First-principles data

| Compound | Symmetry | Case | Method | Remark | Result |
|---|---|---|---|---|---|
| NbTiCN | P3m1 | W substituting for Ti (W$_{\mathrm{Ti}}$), 1 in 9 | DFT (PBEsol) | - | density of states within about 0.4 eV of the Fermi level 0.340 states/eV per atom |
| W$_{3}$Ta$_{2}$N$_{5}$ | P$\bar{6}$m2 | C substituting for N (C$_{\mathrm{N}}$) (next to 6 Ta), 6.67% C | rev-vdW-DF2 | - | density of states within about 0.4 eV of the Fermi level 0.374 states/eV per atom |
| Mg$_{7}$Li | Im$\bar{3}$m | - | DFT (PBE) | - | density of states within about 0.4 eV of the Fermi level 0.390 states/eV per atom; energy of mixing from Li and Mg in the Im-3m structure -23.31 meV/atom; highest zone-centre vibration of the computed cell 290.6 cm⁻¹ |
| GeSi$_{9}$C$_{2}$ | Cm | In substituting for Si (In$_{\mathrm{Si}}$) (site 4 of 9), 1 in 18 | DFT (PBEsol) | doubtful: it relaxed to a cell whose proportions differ from the given one's by over 8% | density of states within about 0.4 eV of the Fermi level 0.216 states/eV per atom |
| Zr$_{5}$Hf$_{3}$N$_{8}$ | P$\bar{6}$m2 | Ti substituting for Hf (Ti$_{\mathrm{Hf}}$) (site 2 of 2), 16.7% Ti | DFT (PBE) | - | density of states within about 0.4 eV of the Fermi level 0.256 states/eV per atom |
| W$_{3}$Ti$_{3}$C$_{5}$ | Cm | neutral vacancy on the C sublattice (V$_{\mathrm{C}}$) (site 2 of 3), 33-atom cell | DFT (PBEsol) | - | density of states within about 0.4 eV of the Fermi level 0.371 states/eV per atom |
| NbTa$_{2}$Ge$_{6}$ | C222 | - | DFT-LDA | - | density of states within about 0.4 eV of the Fermi level 0.350 states/eV per atom |
| TaMoS3Te | P3m1 | neutral Ta vacancy, 24-atom cell | PBE+D3(BJ) | - | density of states within about 0.4 eV of the Fermi level 0.387 states/eV per atom |
| NbSeTe | Cm | neutral Se on the Te site (Se$_{\mathrm{Te}}$) (site 1 of 3), 27-atom cell | PBE+D3(BJ) | - | density of states within about 0.4 eV of the Fermi level 0.429 states/eV per atom |
| ZrTiSi2 | Pmc21 | - | DFT (PBE) | - | density of states within about 0.4 eV of the Fermi level 0.387 states/eV per atom |
| 4H-RuBaO$_{3}$ | - | - | r2SCAN meta-GGA | doubtful | density of states within about 0.4 eV of the Fermi level 0.570 states/eV per atom |
| Sr$_{4}$Sb$_{4}$BiP$_{3}$ | I4mm | - | DFT (PBEsol) | - | density of states within about 0.4 eV of the Fermi level 0.277 states/eV per atom |
| NbGe$_{2}$ | P3$_{2}$12 | neutral Ge on the Nb site (Ge$_{\mathrm{Nb}}$), 27-atom cell | DFT-LDA | doubtful: the average over energy may be far from the value at the Fermi level itself, and can even change the other way | density of states within about 0.4 eV of the Fermi level 0.362 states/eV per atom |
| V$_{2}$TiHfO$_{8}$ | Cmm2 | - | DFT (PBEsol) | - | density of states within about 0.4 eV of the Fermi level 0.368 states/eV per atom; spin polarisation near the Fermi level 89.74 %; largest spin moment on one atom 1.011 μB |
| Pt5Pd2NiSi8 | Pm | - | r2SCAN meta-GGA | - | density of states within about 0.4 eV of the Fermi level 0.258 states/eV per atom |
| δ3-MoN | - | B substituting for N (B$_{\mathrm{N}}$) (site 2 of 2), 4.17% B | DFT (PBE) | - | density of states within about 0.4 eV of the Fermi level 0.434 states/eV per atom |